Computed values

AlH(CH₃)₂* ⟶ AlH(CH₃)* + CH₃* on Al/Sc-terminated Al₃Sc(111) with an acetylacetonate areal density of 2.5 per nm², 2.03 nm² cell, acac: acetylacetonate | rev-vdW-DF2 (remark: this method missed its lab check on clean surfaces' barriers; the clean surface's cell may differ in width) | difference in gas-referenced transition-state energy between the covered and clean surfaces (covered − clean) 0.16 eV
SiH₂Cl₂* → SiH₂Cl* + Cl* on Ni/Si-terminated NiSi(111) with 1.7 preadsorbed CH₂CHCH₂ per nm², supercell area of 1.16 nm² | rev-vdW-DF2 (remark: this method missed its lab check on clean surfaces' barriers; the saddle is mainly another motion than the bond's breaking; the clean surface's value is doubtful) | difference in gas-referenced transition-state energy between the covered and clean surfaces (covered − clean) -0.28 eV
reaction CoCp(CO)2* → Co(cyclo[CCHCHCHCH])(CO)2* + H* on Si-terminated CoSi2(111) precovered with 6.1 I per nm², supercell area of 1.49 nm² | RPBE//rev-vdW-DF2 (remark: the layer rearranges into a higher form than its reference, and a lower one may exist; the search may have missed a lower arrangement of the layer; it binds differently on the clean surface) | difference in gas-referenced transition-state energy between the covered and clean surfaces (covered − clean) 2.39 eV
H₂O* → OH* + H* on a RuSi(110) slab (CsCl type, Ru/Si-terminated) with a preadsorbed O coverage of 13.4 nm⁻², supercell area of 0.97 nm² | RPBE//rev-vdW-DF2 (remark: the layer has a lower arrangement that the search missed; the surface itself rearranges; the layer rearranges into a higher form than its reference, and a lower one may exist; may include a further rebuilding of the surface) | difference in gas-referenced transition-state energy between the covered and clean surfaces (covered − clean) -0.05 eV